Simulation summary

Si3Ge2 (space group R-3m)
functional: rVV10
density: 4.259 g/cm³
mean distance to the nearest neighbour: 2.796 Å
lattice constant a: 2.922 Å
lattice constant c: 36.31 Å
mean distance from the Si site to its 12 nearest neighbours: 2.909 Å

IrPtSi4 (space group R-3m), at 2 GPa
functional: SevenNet-0 (machine-learned potential)
volume: 15.7 Å³ per atom

TaNbO4 (space group Pmmm)
functional: r2SCAN
longest distance from Ta to its first shell of neighbours: 2.078 Å

Mo4AlSe8 (space group F-43m)
functional: r2SCAN
net moment: 0.08 μB per atom

HgZrNSb (space group P3m1), on the lattice of HgTiNSb
functional: MS2
mean Fermi velocity: 3.203 10⁵ m/s

L12 Ag3Au (space group Pm-3m)
functional: EAM (force field)
longitudinal speed of sound in a polycrystal: 3.512 km/s
transverse speed of sound in a polycrystal: 1.633 km/s
elastic Debye temperature: 213.8 K

BaSrMg4As4 (space group P-3m1)
functional: revPBE
mean electron mass: 0.48 electron masses

V3GeSe8, nanosheet, +1.2% biaxial strain in its plane
functional: PBE
mean distance to the nearest neighbour: 2.515 Å
height between the outermost atoms: 3.027 Å
shortest distance from Se to its first shell of neighbours: 2.501 Å
longest distance from Se to its first shell of neighbours: 2.603 Å

PtTa4C4Sn (space group P3m1)
functional: r2SCAN
density of states within about 0.2 eV of the Fermi level: 0.555 states/eV per atom

MoAg (space group P-6m2)
functional: PBEsol
density: 10.67 g/cm³
mean distance to the nearest neighbour: 2.738 Å
lattice constant a: 2.738 Å
lattice constant c: 4.887 Å
mean distance from the Mo site to its 12 nearest neighbours: 2.824 Å

HfVAlC (space group P-6m2), P3m1 order with 0% unlike pairs
functional: vdW-DF-cx
remark: doubtful: it includes the strain energy of another functional's geometry
energy of formation: -0.57 eV per atom

Zr2TaNbS4Se4, sheet, -0.75% biaxial strain in its plane
functional: r2SCAN
calculated band gap: 0.00 eV

Sn2Pb3Si3 (space group Pm), at 3 GPa
functional: PBE
density of states within about 0.2 eV of the Fermi level: 0.377 states/eV per atom

Ag3Cu4Al5 (space group Cmm2), at 5 GPa
functional: PBEsol
calculated band gap: 0.00 eV

hexagonal La2O3 (space group P-3m1)
functional: PBE+D3(BJ)-ATM
lowest optical phonon at the zone centre (negative if imaginary): 100.7 cm⁻¹
mean electronic relative permittivity: 4.796
long-wavelength refractive index (mean over directions): 2.190
birefringence (extraordinary less ordinary index): -0.024
measured: electronic permittivity 4 (from refractive index squared), refractive index 2.03 (at 589 nm)

RbCaInP2 (space group P-4m2), +1.2% biaxial strain in the (001) plane
functional: PBE
volume: 36.0 Å³ per atom

Fe4CoNi (space group Amm2), +1.5% shear strain between [010] and [100]
functional: MACE-MPA-0 (machine-learned potential)
energy relative to the unstrained cell: 1.072 meV/atom
shear stress: 1.949 GPa

HfSi5N8 (space group R-3m), on the lattice of GeSi5N8
functional: PBEsol
lowest optical phonon at the zone centre (negative if imaginary): 105.0 cm⁻¹
mean electronic relative permittivity: 6.134
long-wavelength refractive index (mean over directions): 2.477

Pd3Fe (space group Fm-3m)
functional: MACE-MPA-0 (machine-learned potential)
lowest optical phonon at the zone centre (negative if imaginary): 124.1 cm⁻¹

InBTeF4 (space group F-43m)
functional: PBE
density of states within about 0.2 eV of the Fermi level: 0.101 states/eV per atom

CoAl2 (space group P-3m1), at 4 GPa
functional: PBEsol
density of states within about 0.2 eV of the Fermi level: 0.612 states/eV per atom
spin polarisation near the Fermi level: -0.86 %
largest spin moment on one atom: 0.385 μB

TiReSi (space group P-62m)
functional: SevenNet-l3i5 (machine-learned potential)
remark: without LO-TO splitting
top optical phonon: 372 cm⁻¹

ScGa2In3N6 (space group C2/m), +3% uniaxial strain along [001], other dimensions held
functional: mBJ
hole mass (harmonic mean over directions): 0.702 m_e

ZrTi3O8 (space group Cm)
functional: SevenNet-l3i5 (machine-learned potential)
energy of formation: -3.10 eV per atom

SiHfCN (space group P4/mmm)
functional: MACE-MPA-0 (machine-learned potential)
remark: without LO-TO splitting
top optical phonon: 466 cm⁻¹

CdMnSSe (space group Cm)
functional: PBE
mean electron mass: 0.07 electron masses

Mo2S3Se, nanosheet, -0.75% uniaxial strain along a shortest lattice vector
functional: SCAN
remark: doubtful
ionization potential: 5.79 eV

B6N5As (space group Cm), at 12 GPa
functional: PBEsol
volume: 6.8 Å³ per atom

Ta2AuPd (space group Pmmm)
functional: WC
volume: 16.4 Å³ per atom

Ni4GeSi3 (space group Pm), +1.5% shear strain between [100] and [001]
functional: GFN1-xTB (tight binding)
remark: doubtful: it relaxed to a cell whose proportions differ from the given one's by over 8%
energy relative to the unstrained cell: 0.392 meV/atom
shear stress: 0.564 GPa

TiTaGe2Si2 (space group F222), -2.25% uniaxial strain along [100]
functional: PBEsol
volume: 14.6 Å³ per atom

L10 NiPt
functional: PET-OMat-S (machine-learned potential)
shear modulus (Hill average): 84.89 GPa
Young's modulus (Hill average): 224.6 GPa
elastic constant C11: 347.3 GPa
elastic constant C12: 141.0 GPa
elastic constant C13: 170.8 GPa
elastic constant C33: 257.1 GPa